Q: What does optB86b-vdW give for ordered Ge₀.₂₅Si₀.₇₅ in R3̄, #148 (under uniaxial strain of -0.5% in the [0001] direction)?
A: The electronic density of states near the Fermi level (within about 0.2 eV) is 0.106 states/eV per atom.

Q: What does BEEF-vdW give for Pt₅IrNb₂ in I4/mmm, #139 (under uniaxial strain of -3% in the [100] direction)?
A: The electronic density of states near the Fermi level (within about 0.2 eV) is 0.992 states/eV per atom, the strain energy E_s is 15.42 meV per atom and the σ (uniaxial, tension positive) is -10.90 GPa.

Task: estimate the DFT-PBEsol result for TiSe (titanium monoselenide) in P6̄m2, #187.
Answer: electronic density of states near the Fermi level (within about 0.2 eV) 0.215 states/eV per atom, mean magnitude of the group velocity on the Fermi surface 2.210 10⁵ m/s, Hill-averaged shear modulus G_H 90.42 GPa, polycrystalline Young's modulus (Hill) 220.0 GPa, elastic constant C11 199.6 GPa and elastic constant C12 70.85 GPa

Task: estimate the vdW-DF-cx result for C16 NiZr₂.
Answer: electronic density of states near the Fermi level (within about 0.2 eV) 1.047 states/eV per atom

Task: estimate the HSEsol result for Ti4WRu3 in P4/mmm.
Answer: electronic density of states near the Fermi level (within about 0.2 eV) 0.373 states/eV per atom

Q: What does r2SCAN+SOC give for Ta2NbRh in P4/mmm?
A: The electronic density of states near the Fermi level (within about 0.2 eV) is 0.684 states/eV per atom and the mean magnitude of the group velocity on the Fermi surface is 4.005 10⁵ m/s.

Q: What does r2SCAN+rVV10 give for TiWSe2Te2 in P3m1?
A: The electronic density of states near the Fermi level (within about 0.2 eV) is 0.236 states/eV per atom.

Task: estimate the HSEsol result for ScSi2 in Cmcm.
Answer: electronic density of states near the Fermi level (within about 0.2 eV) 0.294 states/eV per atom

Task: estimate the DFT-r2SCAN result for InAg₂Au in I4/mmm, #139.
Answer: electronic density of states near the Fermi level (within about 0.2 eV) 0.292 states/eV per atom and mean magnitude of the group velocity on the Fermi surface 11.85 10⁵ m/s

Task: estimate the SG4 result for Sr₂N₂Cl in C2/c, #15 (in the unit cell of Ba₂N₂Cl).
Answer: electronic density of states near the Fermi level (within about 0.2 eV) 0.473 states/eV per atom

Task: estimate the vdW-DF2 result for ZnMnLa₆N₂ in I4/mmm, #139 ((110) in-plane biaxial strain of +1.2%).
Answer: electronic density of states near the Fermi level (within about 0.2 eV) 1.000 states/eV per atom, degree of spin polarisation around E_F -7.57 % and largest on-site spin moment 3.751 μ_B

Q: What does optPBE-vdW give for BaZn2GaSn in I4mm?
A: The electronic density of states near the Fermi level (within about 0.2 eV) is 0.359 states/eV per atom.